Calculations on LiSb₂AsO₈ (Cmmm) with r2SCAN+rVV10 yield a crystal density of 6.05 g/cm³, an energy relative to competing phases of 58 meV/atom and a cohesive energy of 4.35 eV atom⁻¹.
Calculations on thorium monochloride (R-3m) with optB86b-vdW yield a crystal density of 7.30 g/cm³ and a DOS at EF of 0.54 per eV per atom.
Calculations on InSnF₃ (P4/nmm) with optB86b-vdW yield a crystal density of 4.97 g/cm³.
Calculations on Hf₂InN (P6₃/mmc) with r2SCAN yield a crystal density of 12.05 g/cm³, a cohesive energy of 6.11 eV atom⁻¹ and a DOS at EF of 0.362 per eV per atom.
With r2SCAN, we obtain for BaAmO₂ (R-3m) a crystal density of 9.38 g/cm³, a cohesive energy of 5.26 eV atom⁻¹ and a DOS at EF of 0.674 per eV per atom.
With r2SCAN, we obtain for hexagonal diiron phosphide a crystal density of 7.21 g/cm³, an energy relative to competing phases of 19 meV/atom, a cohesive energy of 4.54 eV atom⁻¹ and a DOS at EF of 0.44 per eV per atom. As measured, it has a density of 6.77 g/cm³ (Fe2P type).
Calculations on YAl (Pm-3m) with r2SCAN+rVV10 yield a crystal density of 4.15 g/cm³, an energy relative to competing phases of 39 meV/atom, a cohesive energy of 4.49 eV atom⁻¹ and a DOS at EF of 0.31 per eV per atom. As measured, YAl (Cmcm) has a density of 3.921 g/cm³ (X-ray density).
With r2SCAN, we obtain for Tl2Sn3O7 (P-1) a crystal density of 6.98 g/cm³, an energy relative to competing phases of 63 meV/atom and a cohesive energy of 4.34 eV atom⁻¹.
With r2SCAN+rVV10, we obtain for GeTe₃ (C2/m) a crystal density of 6.52 g/cm³, an energy relative to competing phases of 71 meV/atom, a cohesive energy of 2.84 eV atom⁻¹ and a DOS at EF of 0.44 per eV per atom.
Calculations on Ac₈(AsO₃)₇(AsO₄) (Pm) with r2SCAN yield a crystal density of 7.49 g/cm³ and an energy relative to competing phases of 24 meV/atom.
Calculations on Y₂TiSnO₇ (Imma) with r2SCAN yield a crystal density of 5.63 g/cm³, an energy relative to competing phases of 10 meV/atom and a cohesive energy of 6.52 eV atom⁻¹.
With r2SCAN+rVV10, we obtain for Ga₂HfI₆ (P2₁/c) a crystal density of 5.45 g/cm³, an energy relative to competing phases of 14 meV/atom and a cohesive energy of 3.11 eV atom⁻¹.
With r2SCAN, we obtain for Ca₃Si₂P₂N₈ (P-4) a crystal density of 3.17 g/cm³, an energy relative to competing phases of 12 meV/atom and a cohesive energy of 5.31 eV atom⁻¹.
Calculations on ThAl₂Si₂ (P4/mmm) with r2SCAN yield a crystal density of 6.13 g/cm³, an energy relative to competing phases of 22 meV/atom, a cohesive energy of 4.85 eV atom⁻¹ and a DOS at EF of 0.54 per eV per atom.
With r2SCAN+rVV10, we obtain for TiCl₂F₂ (I4/mmm) a crystal density of 2.51 g/cm³, an energy relative to competing phases of 34 meV/atom and a cohesive energy of 4.60 eV atom⁻¹.
Calculations on ordered Na₀.₂Li₀.₈H (I4/m) with PBEsol yield a crystal density of 1.01 g/cm³.
With r2SCAN, we obtain for Rh17Ge22 (I-42d) a crystal density of 8.92 g/cm³, an energy relative to competing phases of 14 meV/atom, a cohesive energy of 5.03 eV atom⁻¹ and a DOS at EF of 0.39 per eV per atom.
Calculations on Pb₂SiO₅ (C2/c) with r2SCAN+rVV10 yield a crystal density of 7.86 g/cm³, an energy relative to competing phases of 40 meV/atom and a cohesive energy of 5.01 eV atom⁻¹.
With r2SCAN, we obtain for Ni₇Cd₂B₇ (Imma) a crystal density of 7.77 g/cm³, an energy relative to competing phases of 29 meV/atom, a cohesive energy of 5.07 eV atom⁻¹ and a DOS at EF of 0.28 per eV per atom.
Calculations on CeNi₄Cd (F-43m) with r2SCAN yield a crystal density of 9.41 g/cm³, an energy relative to competing phases of -19 meV/atom, a cohesive energy of 4.25 eV atom⁻¹ and a DOS at EF of 0.36 per eV per atom.
With r2SCAN, we obtain for HgWO4 (C2/c) a crystal density of 9.08 g/cm³, an energy relative to competing phases of -29 meV/atom and a cohesive energy of 5.00 eV atom⁻¹. Experiment gives HgWO4 (C2/c) a density of 9.212 g/cm³ (monoclinic).
With r2SCAN+rVV10, we obtain for PbMg₂I₆ (P-3m1) a crystal density of 4.53 g/cm³, an energy relative to competing phases of 209 meV/atom and a cohesive energy of 2.57 eV atom⁻¹.
With r2SCAN, we obtain for PtAgH (P63mc) a crystal density of 13.75 g/cm³, an energy relative to competing phases of 59 meV/atom, a cohesive energy of 3.62 eV atom⁻¹ and a DOS at EF of 0.20 per eV per atom.
Calculations on ScAl₃O₆ (R3) with r2SCAN yield a crystal density of 4.01 g/cm³, an energy relative to competing phases of 56 meV/atom and a cohesive energy of 6.57 eV atom⁻¹.